According to DFT-PBE, SrY2SnO6 (space group R32) has an enthalpy of formation of -2.7 eV atom⁻¹. At the MACE-MPA-0 (machine-learned potential) level, rhombohedral Bi2InScO6 (space group R3) shows an enthalpy of formation of -2.0 eV atom⁻¹. According to DFT-PBE, Cd7S3Se2Te2 (space group Imm2) has an enthalpy of formation of -0.6 eV atom⁻¹. According to DFT (r2SCAN), cubic Co6NbTa (space group Fm-3m) has an enthalpy of formation of 0.0 eV atom⁻¹.